DFT (r2SCAN) run on LaCu (R-3m), on the lattice of SrCu finished: DOS within ~0.2 eV of EF = 0.956 states/eV per atom, free-carrier plasma energy in the c direction = 1.893 eV, (ρλ)_avg over directions = 22.82 10⁻¹⁶ Ω m², ρλ perpendicular to the c-axis = 20.12 10⁻¹⁶ Ω m², ρλ product along [001] = 31.16 10⁻¹⁶ Ω m²
DFT (r2SCAN) run on Ca2IrCdC (P4/mmm) finished: DOS within ~0.2 eV of EF = 0.416 states/eV per atom
DFT (PBEsol) run on Hg4SnSe3Te2 (R3m) (remark: doubtful) finished: DOS within ~0.2 eV of EF = 0.313 states/eV per atom
v2-sregTM run on CsAuAlF6 (C2) finished: DOS within ~0.2 eV of EF = 0.608 states/eV per atom
optB88-vdW run on tetragonal ZrMoN (P4/nmm, No. 129) finished: DOS within ~0.2 eV of EF = 0.429 states/eV per atom
DFT (PBEsol) run on WC-type ZrS (P-6m2, No. 187) finished: DOS within ~0.2 eV of EF = 0.130 states/eV per atom
vdW-DF3-opt2 run on hexagonal Pt₂B (P6₃/mmc, No. 194), under +3.38% shear between [0001] and [11-20] finished: DOS within ~0.2 eV of EF = 0.574 states/eV per atom, energy relative to the unstrained structure = -0.327 meV per atom, shearing stress (τ) = -0.087 GPa
DFT (LDA) run on In2Al2AsN3 (P3m1) finished: DOS within ~0.2 eV of EF = 0.183 states/eV per atom
DFT (r2SCAN) run on orthorhombic MgPd₅ (Cmmm, No. 65), under 3 GPa finished: DOS within ~0.2 eV of EF = 0.943 states/eV per atom
optB86b-vdW run on NaCl-type ScS finished: DOS within ~0.2 eV of EF = 0.530 states/eV per atom, mean Fermi speed = 7.258 10⁵ m/s
hybrid DFT (HSE06) run on trigonal InCdVBr₆ (P312, No. 149), same cell size and shape as InMnVBr₆ finished: DOS within ~0.2 eV of EF = 0.092 states/eV per atom, spin polarization around the Fermi energy = -70.10 %, maximum spin magnetic moment on a single atom = 2.627 Bohr magnetons
DFT (r2SCAN) run on orthorhombic ordered Ba₀.₅Ca₀.₅ (Cmmm, No. 65), same cell size and shape as BaSr finished: DOS within ~0.2 eV of EF = 1.434 states/eV per atom, mean Fermi speed = 2.530 10⁵ m/s, direction-averaged ωp = 2.234 eV, (ρλ)_avg over directions = 32.74 10⁻¹⁶ Ω m²
HISS run on tetragonal NbNiCu₂ (P4mm, No. 99), same cell size and shape as MoNiCu₂ finished: DOS within ~0.2 eV of EF = 0.415 states/eV per atom, mean Fermi speed = 5.597 10⁵ m/s
DFT (r2SCAN) run on orthorhombic LaLuPt₂ (Amm2, No. 38) finished: DOS within ~0.2 eV of EF = 0.576 states/eV per atom, mean Fermi speed = 4.972 10⁵ m/s
SOGGA run on hexagonal ZrGa₂ (P6/mmm, No. 191), under +1.5% shear between [0001] and [11-20] finished: DOS within ~0.2 eV of EF = 0.187 states/eV per atom, energy relative to the unstrained structure = 1.130 meV per atom, shearing stress (τ) = 1.411 GPa
LAK run on tetragonal LaAg₂Al₂ (I4/mmm, No. 139), under 6 GPa finished: DOS within ~0.2 eV of EF = 0.530 states/eV per atom
DFT (LDA) run on orthorhombic Zr₃Co (Cmcm, No. 63), under +1.5% shear between [010] and [001] finished: DOS within ~0.2 eV of EF = 1.228 states/eV per atom
hybrid DFT (HSE06) run on orthorhombic Sc₄CSe₃ (Cmmm, No. 65) finished: DOS within ~0.2 eV of EF = 0.263 states/eV per atom
DFT (LDA) run on Cr3N2 (R-3m) finished: DOS within ~0.2 eV of EF = 0.726 states/eV per atom
hybrid DFT (HSE06) run on tetragonal Ta₂Cu₃IrAl₂ (P4mm, No. 99) finished: DOS within ~0.2 eV of EF = 0.370 states/eV per atom
hybrid DFT (HSE06) run on tetragonal BaMn₂PAs (I4mm, No. 107) (remark: doubtful: it relaxed to a cell whose proportions differ from the given one's by over 8%) finished: DOS within ~0.2 eV of EF = 0.115 states/eV per atom, spin polarization around the Fermi energy = -14.03 %, Hill-averaged shear modulus GH = 23.57 GPa, Young's modulus (Voigt–Reuss–Hill average) = 60.33 GPa, second-order elastic constant C11 = 112.4 GPa, second-order elastic constant C12 = 17.64 GPa
DFT (PBEsol) run on monoclinic TiAu₄Ag (C2/m, No. 12) (remark: doubtful: the cells may differ in a second way, such as a distortion that only some of them made, so their differences needn't come from the stated change) finished: DOS within ~0.2 eV of EF = 0.596 states/eV per atom, direction-averaged ωp = 4.079 eV, (ρλ)_avg over directions = 14.76 10⁻¹⁶ Ω m²
HSE06+D3(BJ) run on tetragonal Ga₄BiSb₃ (I4mm, No. 107) finished: DOS within ~0.2 eV of EF = 0.235 states/eV per atom
DFT (r2SCAN) run on hexagonal Zr₂W₃N₅ (P-6m2, No. 187), same cell size and shape as Ti₂W₃N₅ finished: DOS within ~0.2 eV of EF = 0.252 states/eV per atom
optB88-vdW run on orthorhombic ZrVB₄ (Immm, No. 71), same cell size and shape as TaVB₄ finished: DOS within ~0.2 eV of EF = 0.327 states/eV per atom
DFT (LDA) run on rhombohedral PtNiSi₄ (R-3m, No. 166) finished: DOS within ~0.2 eV of EF = 0.317 states/eV per atom
HSE12 run on orthorhombic MnCo (Pmma, No. 51) finished: DOS within ~0.2 eV of EF = 0.392 states/eV per atom, mean Fermi speed = 6.476 10⁵ m/s
hybrid DFT (HSE06) run on SrLaAu2Sb2 (P-3m1) finished: DOS within ~0.2 eV of EF = 0.304 states/eV per atom
HISS run on tetragonal Mo₄Cu (I4/m, No. 87), same cell size and shape as Mo₄Ag finished: DOS within ~0.2 eV of EF = 0.638 states/eV per atom
DFT (r2SCAN) run on TaAl3 (Pm-3m) finished: DOS within ~0.2 eV of EF = 0.500 states/eV per atom, mean Fermi speed = 6.062 10⁵ m/s, Hill-averaged shear modulus GH = 72.65 GPa, Young's modulus (Voigt–Reuss–Hill average) = 185.3 GPa, second-order elastic constant C11 = 198.9 GPa, second-order elastic constant C12 = 107.1 GPa
DFT (r2SCAN) run on Zr3Mo3N4 (R32) finished: DOS within ~0.2 eV of EF = 0.496 states/eV per atom
DFT (r2SCAN) run on hexagonal TiCuPt (P6₃/mmc, No. 194), same cell size and shape as TiIrPt finished: DOS within ~0.2 eV of EF = 0.750 states/eV per atom, direction-averaged ωp = 4.915 eV, intraband plasma energy for polarisation parallel to the basal plane = 3.954 eV, free-carrier plasma energy in the c direction = 6.419 eV, (ρλ)_avg over directions = 9.233 10⁻¹⁶ Ω m², ρλ perpendicular to the c-axis = 13.40 10⁻¹⁶ Ω m²